Computed values

## bare Al(111) surface, ordered monolayer of the amine C6H7N (R-NH2 → RNH2*, R = phenyl), molecular coverage 3.63 nm⁻², 1 per periodic cell
rev-vdW-DF2 results
mean number of adsorbate–substrate bonds: 1 per molecule
N_ads–Al_surf bond distance: 2.23 angstrom

## Sn(NH3)(H2O)4²⁺ (aq), roughly square pyramidal, singlet
B3LYP-D4/C-PCM with no outer waters results
highest vibrational wavenumber in the harmonic approximation: 3824 cm-1

## the reaction Al(CH3)2F* → Al(CH3)F* + CH3* on Rh(211)
harmonic transition-state theory on optB88-vdW//rev-vdW-DF2 results
remark: the same calculation in rev-vdW-DF2 missed its lab check on barriers
log10 of the rate constant of the forward reaction in s⁻¹ at 200 °C: 12.3
log10 of the rate constant of the forward reaction in s⁻¹ at 300 °C: 12.3
log10 of the rate constant of the forward reaction in s⁻¹ at 400 °C: 12.3
log10 of the reverse rate constant in s⁻¹ at 300 °C, per site at unit coverages: 9.7
common logarithm of the reaction probability per molecule striking the surface from the gas at 300 °C: 0.0

## β-Si3N4(0001) termination carrying 6.0 NH2 + 6.0 NH per nm², C atom (in a molecule with no bond to the surface; bonded to 2 H, O and C) of intact adsorbed BuOH, 0.67 nm⁻² coverage
r2SCAN+rVV10 results
distance from C to its nearest bonded H neighbour: 1.09 angstrom
d_max(C–H): 1.10 angstrom
C–O bond length: 1.42 angstrom
internuclear distance of the carbon-carbon bond: 1.52 angstrom
height relative to the topmost heavy atom of the surface before adsorption: 3.2 angstrom

## Ir (iridium) in Fm-3m, no. 225, randomly placed Ag atoms on Ir sites, c = 2.9/100 per lattice site
GGA-PBEsol results
crystallographic density Dx: 22.3 g/cm3
volume change relative to the perfect crystal with the same number of lattice sites (uncertainty at least 0.5 percentage points): 0.4 %

## initially bare Au(111), after adsorbing 10.3 F per nm², 0.87 nm² cell
r2SCAN+rVV10 results
remark: a rebuilt layer, which a real surface needn't reach; this method missed its lab check on level shifts
E_vac − EF: 6.79 eV
modification-induced work function change, ΔΦ: 1.51 eV

## reaction Ni(CH2CHCH2)(Cp)* → Ni(CH2CHCH)(Cp)* + H* on Ni/Si-terminated NiSi(111) precovered with 7.8 Ni per nm², cell cross-section 1.16 nm^2
harmonic transition-state theory on optB88-vdW//rev-vdW-DF2 results
remark: the same calculation in rev-vdW-DF2 missed its lab check on clean surfaces' barriers; the barrier may be far too high, as the path may not begin at the reactant's lowest pose; may be too fast, as any rise to the separated fragments isn't counted
common logarithm of the reaction probability per molecule striking the surface from the gas at 300 °C: 0.0

## H-saturated diamond(111) with every topmost C atom capped by one H, etch step (*C)3CH + HF(g) → (*C)2CHF + *CH (HF breaking the C-C back bond), supercell cross-section 0.88 nm²
HSE06-D3(BJ)//r2SCAN+rVV10 results
remark: its k-points omit Γ, so the gap may be too wide
calculated HOMO–LUMO gap of the thin slab before the step, including surface states: 3.73 eV
slab HOMO energy vs. vacuum before the reaction step: -4.41 eV
pre-reaction lowest unoccupied energy level of the slab with respect to vacuum: -0.68 eV
calculated gap between the highest occupied and lowest unoccupied levels of the thin slab at the TS, including surface states: 3.49 eV
calculated bandgap of the thin slab with surface states in the adsorbed-product configuration: 3.80 eV

## amorphous gallium-zinc oxide (5:1 Ga:Zn), O atom (bonded to 3 Ga at 1.81 to 1.99 Å), pristine structure from quench run 8
r2SCAN with semicore states results
remark: such values missed their lab check; a learned potential made the glass
¹⁷O quadrupole coupling C_Q (eQV_zz/h): 4.42 MHz

## [RhCl3(H2O)3] in aqueous solution, oct., spin mult. 1
B3LYP-D4/C-PCM with 12 explicit outer waters results
mean distance from rhodium to the coordinated chlorine atoms: 2.379 angstrom
d_avg(Rh–OH₂): 2.067 angstrom
number of H-bonds donated to outer-shell waters: 6
number of H-bonds accepted from outer-shell waters: 7

## product-side complex along the gas-phase abstraction path from RhCl3 + GeH3 to RhCl2 + GeH3Cl, spin-1/2 state
ωB97X-D3(BJ) results
Rh-Cl internuclear distance for the bond broken in going from reactants to products: 2.48 angstrom
Rh–Cl Mayer BO (bond cleaved in the reaction): 0.44
Ge–Cl separation for the bond created by the reaction: 2.20 angstrom
germanium-chlorine bond order from Mayer analysis for the bond that the reaction forms: 0.82

## Si dangling bond (backed by one Ge, one O and one Si) with As in place of the Si near the interface of HfO2/SiO2 on Si0.5Ge0.5(001) strained to Si, 0.6 Å into Si0.5Ge0.5 from interface 1 (top (001) face of Si0.5Ge0.5, in contact with SiO2)
TASK results
remark: one site in one model; a metastable level in HSE06; the same calculation in HSE06 missed its lab check
ε(0/-1) − E_VBM, Si0.5Ge0.5: 0.46 eV
ε(-1/-2) − E_VBM, Si0.5Ge0.5: 0.66 eV